crystal & symmetry & case & functional & remark & result \\
\hline
hexagonal Sc$_3$Hf$_3$MnTe$_2$ & P$\bar{6}$2m, #189 & - & DFT-HSE06 & - & calculated energy gap 0.0 eV \\
ZrTi2O6 & C2 & neutral O vacancy (site 3 of 3), 36-atom cell, from the pure elements & DFT-PBEsol & - & E$_f$ 6.1 eV \\
hexagonal Zr$_5$Ga$_3$O & P6$_3$/mcm, #193 & - & SOGGA & - & average DOS within approximately ±0.4 eV of the Fermi level 0.624 states/eV per atom \\
trigonal niobium(II) sulfide & P3m1, #156 & Gd substituting for Nb (GdNb), 1 in 18 & HSE12 & - & average DOS within approximately ±0.4 eV of the Fermi level 0.454 states/eV per atom; spin polarisation of the electronic states near the Fermi level -0.72 %; total magnetic moment per cell 6.997 Bohr magnetons; max. atomic spin moment m$_s$ 7.046 Bohr magnetons \\
rhombohedral HfRu$_3$C & R$\bar{3}$m, #166 & - & PBEsol+DMFT & - & calculated energy gap 0.0 eV \\
cubic RhZnSn & F$\bar{4}$3m, #216 & (110) surface, 8.6 Å film & HISS & - & electron work function 4.5 eV \\
Pt2CuZn & P4/mmm & Cd substituting for Zn, 1 in 8 & optB88-vdW & doubtful: the average over energy may be far from the value at the Fermi level itself, and can even change the other way & average DOS within approximately ±0.4 eV of the Fermi level 0.540 states/eV per atom \\
tetragonal IrNiSi & P4/nmm, #129 & - & DFT-r2SCAN & - & formation energy from the elements -0.5 eV per atom \\
orthorhombic Cs$_3$VO$_2$S$_2$ & Imm2, #44 & (100) surface, 13.0 Å film & HISS & - & calculated energy gap 3.6 eV \\
orthorhombic Pt$_5$AgZn$_6$ & Cmmm, #65 & (010) surface, 6.0 Å film & WC & - & average DOS within approximately ±0.2 eV of the Fermi level 0.307 states/eV per atom \\
cubic HfAuCuIn & F$\bar{4}$3m, #216 & - & DFT-PBEsol & without LO-TO splitting & highest optical phonon frequency at Γ 142 cm^-1 \\
delafossite PdCoO$_2$ & - & - & r²SCAN+rVV10 & - & average DOS within approximately ±0.4 eV of the Fermi level 0.174 states/eV per atom \\